Simulation summary

At the r²SCAN+rVV10 level, the reaction Hf(NMe2)4 → Hf(NMe2)3* + NMe2* (Hf(NMe2)4 = tetrakis(dimethylamido)hafnium) on amorphous HfO2 with 6.7 F per nm² (1.19 nm² cell) (remark: not checked against measurements; one patch of a glass that a learned potential made; the slab has a lower form) shows a ΔEr for forming the adsorbed products from the non-interacting reactants of -3.01 eV.